First-principles data

Formula & Space group & Case & Theory & Remark & Result \\
\hline
beta′-YMg$_7$ (001) & - & - & r²SCAN & on (001), next to Mg and Y & r2SCAN energy of H$_2$ fragments coadsorbed on neighboring sites -1.29 eV \\
Cs$_3$ScAs$_2$ & Ibam, No. 72 & - & r²SCAN & - & incompressibility 16 GPa \\
YCo & Pm$\bar{3}$m, No. 221 & - & r²SCAN & - & current spin polarization (I$_{maj}$ − I$_{min}$)/(I$_{maj}$ + I$_{min}$) 0.00 %; min. plasma freq. over all directions 3.31 eV; maximum plasma frequency over all directions 3.31 eV; ρλ product 21.4 10⁻¹⁶ Ω m²; ρλ figure of merit along the optimum axis 21.4 10⁻¹⁶ Ω m²; ρλ along the worst axis 21.4 10⁻¹⁶ Ω m² \\
BaSr3Ti2Ge2O12 & Pn-3m & Na on Sr's site & r²SCAN, against HSE06's band edges & - & depth of the impurity acceptor level above the top of the valence band 0.34 eV; trap depth of the deepest defect level, relative to the nearest band edge 0.34 eV \\